When intermetallic Co$_3$Zn [P6$_3$/mmc] is calculated with DFT (r2SCAN), the density is 8.83 g/cm³, the cohesive energy is 3.86 eV/atom and the states at Fermi level is 0.88 per eV per atom. We ran DFT (r2SCAN) on Sr$_2$Fe$_4$CP$_3$ [Amm2] and found that its density is 5.07 g/cm³, its energy above competing phases is 106 meV/atom, its cohesive energy is 4.55 eV/atom and its states at Fermi level is 0.32 per eV per atom. We ran DFT-PBE on intermetallic Li$_2$AgBi [F$\bar{4}$3m] and found that its density is 6.85 g/cm³, its energy above competing phases is 3 meV/atom, its cohesive energy is 2.43 eV/atom and its states at Fermi level is 0.06 per eV per atom. We ran r2SCAN+U+rVV10 on V$_2$O$_3$F$_3$ [Pm] and found that its density is 3.66 g/cm³ and its energy above competing phases is 118 meV/atom. When cobalt chromium oxide (CoCrO$_3$) [R3c] is calculated with r2SCAN+U, the density is 5.77 g/cm³ and the energy above competing phases is 71 meV/atom. When rhenium nitride (Re$_2$N) [P6$_3$/mmc] is calculated with DFT (r2SCAN), the density is 18.74 g/cm³, the energy above competing phases is 46 meV/atom and the states at Fermi level is 0.34 per eV per atom. We ran DFT (r2SCAN) on potassium nickel fluoride (K$_2$NiF$_6$) [Fm$\bar{3}$m] and found that its density is 3.21 g/cm³ and its cohesive energy is 3.79 eV/atom. When NaCl-type BaS is calculated with DFT-PBE, the density is 4.23 g/cm³, the energy above competing phases is -743 meV/atom and the cohesive energy is 4.60 eV/atom. Experiment gives it a density of 4200 kg/m³ (298 K) and a cohesive energy of 217.6 kcal/mol, or 4.718 eV per atom (experimental atomization energy per formula unit). When Ca2MoCl6 [Imma] is calculated with r2SCAN+U, the density is 2.74 g/cm³ and the energy above competing phases is 132 meV/atom. We ran DFT (r2SCAN) on LiAgIn2Te4 [I-42m] and found that its density is 5.30 g/cm³, its energy above competing phases is 8 meV/atom and its cohesive energy is 2.86 eV/atom. We ran DFT (r2SCAN) on intermetallic ScZnAl [Imma] and found that its density is 4.42 g/cm³, its cohesive energy is 3.50 eV/atom and its states at Fermi level is 0.73 per eV per atom. When intermetallic ZrAuAl [F$\bar{4}$3m] is calculated with DFT (r2SCAN), the density is 8.42 g/cm³, the energy above competing phases is 30 meV/atom and the cohesive energy is 4.88 eV/atom.